Simulation summary

H2O adsorbate on a bare m-HfO2(001) slab, coverage 0.95 × 10¹⁴ cm⁻², molecular state
functional: RPA+rSE@PBEsol//r2SCAN+rVV10
remark: not checked against measurements; the surface is metastable, as it has a lower form; at best metastable, as a reacted form is lower in r2SCAN+rVV10
Ead (negative values indicate attraction to the surface): -1.62 eV

Cu3Au-type NaPb3, crystal structure from r2SCAN
functional: r2SCAN + Boltzmann transport with a constant mean free path
remark: this method missed its lab check
nH(295 K) from the magnitude of the mean Hall coefficient: 6.40 ×10²² cm⁻³
μH/λ at 295 K (mean free path λ in nm): 0.964 cm²/Vs